Simulation summary

Formula & Case & Theory & Remark & Effective correlation energy U (charge +3) [eV] & Effective correlation energy U (charge +2) [eV] \\
\hline
Si occupying one C site near the interface between (1-100)-oriented 4H-SiC and its SiO$_2$ overlayer & 4H-SiC side of interface 1, depth 0.7 Å, site with 4 Si neighbors & TASK & one site in one model; includes a wider rearrangement of the stack; the same calculation in HSE06 missed its lab check & 0.11 & 0.91 \\